First-principles data

Ga2TeSe (R3m), sheet, 3 layers | PBE | electron effective mass m* 0.14 m₀
KTlCl2 (P-3m1), (10-10) surface, 3.7 Å film | PBEsol | average nearest-neighbor distance 2.980 Å | slab thickness between the outermost nuclei 1.584 Å | shortest interatomic distance d$_{min}$ 2.969 Å
orthorhombic Ti$_3$Ag (Imm2, No. 44) | PBE | crystal density 6.040 g cm⁻³ | average nearest-neighbor distance 2.803 Å | lattice parameter along the a axis 2.930 Å | b lattice parameter 9.342 Å | lattice constant c 5.052 Å | average distance between Ti and its 12 nearest neighbours 2.909 Å
table salt, point defect S$_\text{Cl}$, site fraction 1/27 | PBEsol | total spin magnetic moment of the cell 1 μ_B | maximum spin magnetic moment on a single atom 0.639 μ_B